First-principles data

- amorphous SiO2 surface bearing 4.1 OH groups per nm², tricarbonyl(trimethylenemethane)ruthenium adsorbed on a full inhibitor layer of 1,2,4-triazole (bound by triazole + OH* → C2H2N3* + H2O; 3.4 per nm²), supercell area of 1.45 nm²: rev-vdW-DF2//r2SCAN+rVV10 (remark: not checked against measurements; one patch of a glass that a learned potential made; the slab has a lower form) adsorption energy for molecular (undissociated) adsorption, negative if favourable -0.51 eV